Simulation summary

CaZr4N5 (space group I4/m) by r2SCAN → density 6.39 g/cm³, energy above competing phases 25 meV/atom, cohesive energy 6.74 eV/atom, states at Fermi level 0.25 per eV per atom
SrPd2Zn2 (space group I4/mmm) by r2SCAN → density 7.27 g/cm³, energy above competing phases 16 meV/atom, cohesive energy 3.18 eV/atom, states at Fermi level 0.33 per eV per atom
NdAgHg (space group P-6m2) by r2SCAN+rVV10 → density 10.64 g/cm³, energy above competing phases -6 meV/atom, states at Fermi level 0.44 per eV per atom
Ce3Pt3Bi4 (space group I-43d), no spin by r2SCAN → density 12.17 g/cm³, cohesive energy 4.77 eV/atom
MoRu2 (space group C2/m) by r2SCAN → density 11.62 g/cm³, energy above competing phases 53 meV/atom, cohesive energy 6.07 eV/atom, states at Fermi level 0.75 per eV per atom
Ca2ZnGe3 (space group P6_3/mmc) by r2SCAN → density 4.52 g/cm³, energy above competing phases 17 meV/atom, cohesive energy 3.46 eV/atom, states at Fermi level 0.11 per eV per atom
BaLa2O2 (space group P3m1) by r2SCAN → density 6.14 g/cm³, cohesive energy 5.40 eV/atom, states at Fermi level 0.30 per eV per atom
Sc8As4S3 (space group C2/m) by r2SCAN → density 4.15 g/cm³, energy above competing phases 39 meV/atom, cohesive energy 5.19 eV/atom, states at Fermi level 0.47 per eV per atom
ordered Ba0.75Ca0.25 (space group P6_3/mmc) by r2SCAN → density 3.11 g/cm³, cohesive energy 2.09 eV/atom, states at Fermi level 0.60 per eV per atom
LaSc2O4 (space group Cmcm) by r2SCAN → density 5.46 g/cm³, energy above competing phases 71 meV/atom, cohesive energy 6.93 eV/atom, states at Fermi level 0.20 per eV per atom
ScHf3N4 (space group Pm-3m) by r2SCAN → density 11.49 g/cm³, energy above competing phases 7 meV/atom, cohesive energy 7.29 eV/atom, states at Fermi level 0.26 per eV per atom
Ca3ZnSi2 (space group Pnma) by r2SCAN → density 2.69 g/cm³, energy above competing phases 46 meV/atom, cohesive energy 3.34 eV/atom, states at Fermi level 0.33 per eV per atom
LiBO2 (space group I-42d) by r2SCAN → density 2.90 g/cm³, energy above competing phases -25 meV/atom, cohesive energy 5.92 eV/atom; vs measured: LiBO2 (P21/c): density 2.18 g/cm³
HfMn6Ge6 (space group P6/mmm) by r2SCAN → density 8.59 g/cm³, energy above competing phases 6 meV/atom, cohesive energy 4.03 eV/atom, states at Fermi level 0.25 per eV per atom
TbScTe (space group P4/nmm) by r2SCAN+rVV10 → density 7.37 g/cm³, energy above competing phases -2 meV/atom, states at Fermi level 0.46 per eV per atom
Sc2(SeO3)2(SeO4) (space group P21/c) by r2SCAN+rVV10 → density 3.74 g/cm³, energy above competing phases -19 meV/atom, cohesive energy 4.89 eV/atom
MgGeAs2 (space group I-42d) by r2SCAN → density 4.16 g/cm³, energy above competing phases 8 meV/atom, cohesive energy 3.19 eV/atom
YFeAl4 (space group P2_1/m) by r2SCAN → density 4.03 g/cm³, energy above competing phases 99 meV/atom, cohesive energy 4.20 eV/atom, states at Fermi level 0.32 per eV per atom
ordered Sr0.5Ca0.5Zn (space group Pmc2_1) by r2SCAN → density 3.70 g/cm³, energy above competing phases 20 meV/atom, cohesive energy 1.92 eV/atom, states at Fermi level 0.71 per eV per atom
BaZn3Al2 (space group Cmcm) by r2SCAN+rVV10 → density 5.31 g/cm³, energy above competing phases 26 meV/atom, cohesive energy 2.71 eV/atom, states at Fermi level 0.28 per eV per atom
BaAuSn (space group Imm2) by r2SCAN → density 8.53 g/cm³, energy above competing phases -23 meV/atom, cohesive energy 3.71 eV/atom, states at Fermi level 0.27 per eV per atom
ZrTa5C6 (space group C2/m) by r2SCAN → density 12.99 g/cm³, energy above competing phases 1 meV/atom, cohesive energy 8.32 eV/atom, states at Fermi level 0.30 per eV per atom
ordered CdSe0.25S0.75 (space group Pmn2_1) by r2SCAN+rVV10 → density 5.02 g/cm³, energy above competing phases 2 meV/atom, cohesive energy 2.93 eV/atom
CsCuZrSe3 (space group Cmcm) by r2SCAN → density 5.37 g/cm³, energy above competing phases -76 meV/atom, cohesive energy 4.32 eV/atom
SrTa2Os2 (space group I4/mmm) by r2SCAN → density 13.02 g/cm³, energy above competing phases 171 meV/atom, cohesive energy 6.88 eV/atom, states at Fermi level 0.78 per eV per atom
YNiC2 (space group Amm2) by r2SCAN → density 5.88 g/cm³, energy above competing phases -66 meV/atom, cohesive energy 6.43 eV/atom, states at Fermi level 0.27 per eV per atom
Sc3AlO6 (space group Cmc2_1) by r2SCAN → density 3.94 g/cm³, energy above competing phases 73 meV/atom, cohesive energy 6.92 eV/atom
stannite Cu2HgGeTe4 by r2SCAN+rVV10 → density 6.71 g/cm³, energy above competing phases 1 meV/atom, cohesive energy 3.01 eV/atom, states at Fermi level 0.03 per eV per atom; vs measured: density 6.743 g/cm³ (tetragonal, calculated from X-ray cell)
CdGa2Se4 (space group I4/m) by r2SCAN+rVV10 → density 5.29 g/cm³, energy above competing phases 87 meV/atom, cohesive energy 3.25 eV/atom; vs measured: CdGa2Se4 (thiogallate type (defect chalcopyrite), I-4): density 5.34 g/cm³
Gd4O4Se3 (space group Amm2) by r2SCAN+rVV10 → density 7.63 g/cm³, energy above competing phases -11 meV/atom, cohesive energy 6.42 eV/atom; vs measured: Gd4O4Se3 (phase not stated): density 7.5 g/cm³ (X-ray density)
Li2RhGa (space group F-43m) by r2SCAN → density 5.91 g/cm³, energy above competing phases -45 meV/atom, cohesive energy 3.35 eV/atom, states at Fermi level 0.31 per eV per atom
CoSn2 (space group I4/mcm) by r2SCAN+rVV10 → density 9.14 g/cm³, energy above competing phases 65 meV/atom, cohesive energy 3.87 eV/atom, states at Fermi level 0.29 per eV per atom